Calculated properties

| compound | symmetry | functional | result |
|---|---|---|---|
| Pa2SnO6 | No. 2 | r²SCAN | net magnetic moment μ 0.00 μB per atom |
| Sb5Se5S2 | No. 12 | r²SCAN+rVV10 | cell volume per atom 27.0 Å3/atom |